| crystal | space group | theory | electron mass (in the ab plane) [m_e] | electron mass (along c) [m_e] |
|---|---|---|---|---|
| nickel trichloride (NiCl3) | P312 | r²SCAN+U+rVV10 | 9.3 | 9.4 |